Calculated properties

formula & space group & method & result \\
\hline
In₂ZnMg₂ & Amm2, #38 & DFT-r2SCAN & Zn-3d N(EF) per eV per Zn atom 0.008; In-5s N(EF) per eV per In atom 0.093; In-5p N(EF) per eV per In atom 0.46 \\
V3CrMn4 & P4/mmm & DFT-r2SCAN & V-3d N(EF) per eV per V atom 0.49; Cr-3d N(EF) per eV per Cr atom 0.37; Mn-3d N(EF) per eV per Mn atom 0.26 \\
Cu₂GeS₃ & Imm2, #44 & DFT-r2SCAN & Cu-3d N(EF) per eV per Cu atom 0.043; Ge-4s N(EF) per eV per Ge atom 0.008; Ge-4p N(EF) per eV per Ge atom 0.011; S-3p N(EF) per eV per S atom 0.033 \\
TiCr₂K₂Te₆ & C2/m, #12 & r²SCAN+rVV10 & Cr-3d N(EF) per eV per Cr atom 0.031; Ti-3d N(EF) per eV per Ti atom 0.67; Te-5s N(EF) per eV per Te atom 0.001; Te-5p N(EF) per eV per Te atom 0.015 \\